Simulation summary

Calculations on CsAgBr₂ [P4/mmm] with WC (remark: doubtful: it includes the strain energy of another functional's geometry) yield an excess enthalpy over a mechanical mixture of Fm-3m AgBr and Fm-3m CsBr of 298.3 meV atom⁻¹.